We ran DFT-r2SCAN on NdOBr in P4/nmm (remark: 4f levels left out) and found that its calculated electronic band gap is 4.96 eV. When Zn₂Al₃Sb₃Te₂ in C2 is calculated with an optimally tuned hybrid (PBE-based), the tuned short-range Fock exchange fraction α is 28.8 % and the mean-square spread of the Wannier orbital chosen for optimal tuning is 4.11 Å². We ran DFT-r2SCAN on ε-Cu₃Sb and found that its energy relative to the most stable decomposition products is 101 meV/atom and its Fermi-level density of states is 0.26 per eV per atom. We ran DFT-r2SCAN on CaO (spin-restricted) and found that its density is 3.39 g/cm³ and its E_coh per atom is 5.68 eV/atom. As measured, CaO (Fm-3m) has a cohesive energy of 1062.5 kJ/mol (298 K, standard enthalpy of atomisation). As measured, CaO (halite, Fm-3m) has a density of 3.35 g/cm³ (calculated from molar volume). We ran HSEsol on PbCu16Zn8Si7Te32 in P-42m and found that its calculated electronic band gap is 0.60 eV. We ran a learned potential, on slabs that it relaxed and DFT didn't on K3Mo4O12 in R-3 and found that its average surface energy of the equilibrium crystal shape from slabs relaxed with a machine-learned potential rather than DFT is 0.29 J/m², its fractional contribution of the dominant facet family to the Wulff surface area, using MLFF-relaxed rather than DFT-relaxed slabs is 82 %, its equilibrium morphology flatness from MLFF-optimised slabs without DFT re-optimisation is 1, its elongation of the Wulff construction from slabs optimized with a machine learning interatomic potential but not with DFT is 2.58 and its sphericity of the equilibrium crystal shape from slabs relaxed with a machine-learning potential rather than DFT is 0.79. We ran r2SCAN+U on Mn₁₅O₁₆ in Pmm2 and found that its net magnetization is 0.00 μB per atom. We ran DFT-r2SCAN on AgCuCdGaS₄ in I4̄ (remark: the magnetic order is undecided) and found that its largest site-resolved magnetic moment is 0.23 Bohr magnetons, its J_s is 0.05 T, its absolute value of the spin polarization at E_F is 44 % and its min(E_non-FM) − E_FM is 0.0 meV per magnetic atom. When In3Se4S in P1 is calculated with r2SCAN+rVV10, the density is 5.55 g/cm³ and the E_coh per atom is 3.29 eV/atom. We ran DFT-r2SCAN on HfZr₂Ru₂Pd₂ in I4/mmm and found that its V/N is 17.1 Å^3/atom. When Ti₃Ir₂SnO (100) in Fd3̄m is calculated with DFT-r2SCAN, the E_vac − E_F is 3.32 eV. We ran DFT-r2SCAN on Ag2CuPO4 in P1 and found that its shear modulus is 22 GPa and its Young's modulus of elasticity is 60 GPa. When Sr₃NiCu₂ in Cmcm is calculated with DFT-r2SCAN, the density is 4.08 g/cm³, the energy relative to the most stable decomposition products is 12 meV/atom, the E_coh per atom is 3.02 eV/atom and the Fermi-level density of states is 0.67 per eV per atom. We ran r2SCAN+rVV10 on MoS₃ in Ama2 and found that its formation energy per atom is -0.25 eV/atom. In the lab, MoS3 (phase not stated) shows a formation enthalpy of -61.2 kcal/mol, or -0.663 eV/atom (298 K). We ran r2SCAN+U on Ra₃Mo₂O₉ in Cm and found that its net magnetization is 0.00 μB per atom. When Ca₂PbZrO₆ in P2₁/c is calculated with DFT-r2SCAN, the K_0 is 148 GPa.